Computed values

Within DFT-HSE06, the ordered Mg0.25Cd0.25Zn0.5Te (110) surface (space group I-42m, #121) (top layer Zn2Te2, then MgCdTe2, from the bulk band edges) is found to have an EA of 3.70 eV.
the V2SiO4 (110) surface (space group Pnma, #62) (top layer 2 O, then SiO, O, V and 2 V, from the bulk band edges) was studied in r2SCAN+U, where its VBM depth below vacuum equals 4.69 eV.
A substitutional Ga impurity at the Si site in Ru2HfSi (space group Fm-3m, #225) was studied in r2SCAN with HSE06 band edges (remark: Its formation energy is below zero at every Fermi level, so either the crystal takes up this defect in bulk, or a competing phase that would limit it isn't listed), where its ε(0/-) − E_v equals 0.00 eV and its E_c − ε(0/-) equals 0.84 eV.
Within RPA+ on HSE06's orbitals, Sb_i migration in zinc-blende ZnSe (charge state +1) (remark: this method missed its lab check) is found to have a 3D migration barrier of 0.71 eV.
Within DFT-HSE06, O vacancy in ZnAs2O4 (space group P21/c) (site 4e at 0.5 0.24 0.69) is found to have an ε(2+/0) − E_v of 2.07 eV, an E_c − ε(2+/0) of 2.77 eV, an ε(0/2-) − E_v of 3.76 eV and an E_c − ε(0/2-) of 1.08 eV.
Within DFT-r2SCAN, the Ca2MgAl2Si3O12 (100) surface (space group P-1, #2) (top layer 2 O (out of Si2O4), then Si2O2 (out of Si2O4) and O) is found to have an E_surf of 1.11 J/m^2.
Al on Si's site next to interstitial H in diamond cubic Si (space group Fd-3m) was studied in DFT-HSE06, where its association energy (energy cost of separating the pair) for Al_Si′ + H_i• ⇌ (Al_Si-H_i)× equals 1.04 eV.
Within r2SCAN+U, the FeAl2F9 (10-10) surface (space group P-3m1, #164) (top layer half a plane of F, then AlF, 2 F and FeF, from the bulk band edges) is found to have an EA of 7.16 eV.
Within PBE0, a substitutional P impurity at the Si site adjacent to a substitutional P impurity at the Si site in zircon-type HfSiO4 (remark: some electrons of P_Si–P_Si(-4) may be the host's own; P_Si–P_Si(-4) may not be converged) is found to have an ε(2-/4-) − E_v of 6.86 eV.
Within r2SCAN with HSE06 band edges, a substitutional vanadium impurity at the Hf site in ordered Hf0.5Ti0.5O2 (space group P-1, #2) (remark: further charges may be stable) is found to have an unpaired electron number in the q = +1 state of 0.00, an unpaired electron number in the q = 0 state of 1, an unpaired electron number in the q = -1 state of 2 and an unpaired electron number in the q = -2 state of 3.
Within DD-RSH-CAM, a missing Mg atom in ordered MgSn0.5Si0.5P2 (space group I-4, #82) (2c position, (x, y, z) = (0, 0.5, 0.25)) (remark: further charges may be stable) is found to have an ε(4+/3+) − E_v of 0.21 eV, an E_c − ε(4+/3+) of 2.29 eV, an ε(3+/2+) − E_v of 0.22 eV, an E_c − ε(3+/2+) of 2.27 eV, an ε(2+/-) − E_v of 0.96 eV and an E_c − ε(2+/-) of 1.53 eV.
A substitutional Co impurity at the Mg site in Ca2MgO3 (space group P-3m1, #164) (under the most favorable growth conditions for the defect) was studied in r2SCAN with HSE06 band edges, where its energy of formation for net charge +3 with the electron chemical potential at the VBM equals -2.32 eV, its energy of formation for net charge +2 with the electron chemical potential at the VBM equals -2.37 eV, its energy of formation for net charge +1 with the electron chemical potential at the VBM equals -1.61 eV, its energy of formation for net charge 0 with the electron chemical potential at the VBM equals 0.03 eV and its energy of formation for net charge -1 with the electron chemical potential at the VBM equals 3.93 eV.
Within r2SCAN with HSE06 band edges, an O self-interstitial in trirutile ZnTa2O6 (under the most favorable growth conditions for the defect) is found to have a defect formation energy at mid-gap of 2.88 eV.
Within DFT-HSE06, the DyAlO3 perovskite (001) surface (top layer 2 O, then O, from the bulk band edges) (remark: 4f levels left out) is found to have an EA of 0.14 eV.
A substitutional N impurity at the O site in cubic HfV2O7 (space group Pa-3, #205) (4b site (0.5, 0.5, 0.5), under growth conditions most favorable to the defect) was studied in r2SCAN with HSE06 band edges, where its defect formation energy at mid-gap equals 3.69 eV.
Within DFT-r2SCAN, Cu at infinite dilution in NiRhP (space group P4/nmm, #129) (remark: it replaces Rh) is found to have a heat of solution ΔH_sol at the solubility limit of 0.44 eV and a solute misfit volume of 0.9 Å³ per solute atom.